r²SCAN predicts that Y2Fe9Al8 [R-3m] has a N(E_F) of 0.38 per eV per atom.

r2SCAN+U gives Sr3La2CoFe4O15 [#166] an iron 3d occupation number per atom of 5.6, a mean energy of the filled iron 3d states measured from the Fermi level of -6.38 eV, an oxygen 2p occupation number per atom of 5.1 and a mean energy of the filled oxygen 2p states measured from the Fermi level of -3.09 eV.

r2SCAN + SOC gives Mg2TiGeN4 [Pmn21] a spin-splitting energy ΔE (VB) of 0.00 meV and a SOC-induced conduction-band spin splitting of 0.00 meV.

r²SCAN gives Sc2IrGa8 [#123] a D(E_F) with spin-orbit interaction of 0.33 per eV per atom.